Simulation summary

$\mathrm{Ag_{Zr}}$ in ordered Hf$_{0.5}$Zr$_{0.5}$O$_{2}$ (space group P2$_{1}$, monoclinic) (an ordered alloy) was studied in r2SCAN, where its silver Bader net charge at a total defect charge of +1 equals 1.22 e, its silver Bader net charge at a total defect charge of 0 equals 1.33 e, its silver Bader net charge at a total defect charge of -1 equals 1.23 e, its silver Bader net charge at a total defect charge of -2 equals 1.03 e and its silver Bader net charge at a total defect charge of -3 equals 0.69 e.